DFT results

formula; symmetry; method; result
UFe3B2; P6/mmm; r²SCAN; magnetization M 0.20 μB/atom
monoclinic Sc8CoNi2; C2/m; r²SCAN; "elongation of the equilibrium morphology 1.05; equilibrium crystal shape (ECS) flatness 1.01; area fraction of the dominant facet family in the Wulff shape 21 %; surface energy weighted by Wulff facet area fractions 1.393 J/m^2; E_f of a 5 nm nanoparticle -0.026 eV per atom; particle sphericity from the Wulff construction 0.95"
LiNbO3-type zinc metatitanate(01-15); -; r²SCAN; E_surf 1.22 J/m^2
orthorhombic La3Ni2Cu3; Cmcm; r²SCAN; volume per atom 21.2 A^3/atom